Calculated properties

compound; symmetry; functional; remark; formation energy [eV/atom]; experiment
CuHg2InS4; Cm; N12; -; -0.23; -
Ba4SbI5; Immm; DFT (PBEsol); -; -1.79; -
LaAu2ZnPb; P4/nmm; mBEEF; doubtful: it includes the strain energy of another functional's geometry; -0.64; -
PtCo5Ni4; P3m1; DFT (r2SCAN); -; 0.04; -
Co2C; P-31m; PET-OMat-S (machine-learned potential); -; 0.12; Co2C (Pnnm): formation enthalpy = 16.7 kJ/mol (298 K)
Sc5Fe4Ga; P4/mmm; vdW-DF2; -; -0.26; -
CoTi2Si2; C2/m; hybrid DFT (HSE06); doubtful: it includes the strain energy of another functional's geometry; -0.71; -
ordered InP0.2As0.6Sb0.2; Imm2; PET-OMAD-S (machine-learned potential); -; -0.16; -